Task: estimate the harmonic transition-state theory on r2SCAN+rVV10//rev-vdW-DF2 result for the reaction CH3CH2CH2CH* → CH3CH2CH2C* + H* on Ru(10-11) (remark: the same calculation in rev-vdW-DF2 missed its lab check on barriers).
Answer: log10 of the forward rate constant in s⁻¹ (200 °C) 12.3, log10 of the forward rate constant in s⁻¹ (300 °C) 12.5, log10 of the forward rate constant in s⁻¹ (400 °C) 12.6 and log10 of the backward rate constant in s⁻¹ (300 °C, per site at unit coverages) 2.5

Task: estimate the harmonic transition-state theory on rev-vdW-DF2 result for the reaction MoO(acac)* → Mo(acac)* + O* on Mo(111) (acac: acetylacetonate) (remark: this method missed its lab check on barriers).
Answer: log10 of the forward rate constant in s⁻¹ (200 °C) 4.4, log10 of the forward rate constant in s⁻¹ (300 °C) 5.9, log10 of the forward rate constant in s⁻¹ (400 °C) 7.0 and log10 of the backward rate constant in s⁻¹ (300 °C, per site at unit coverages) 7.7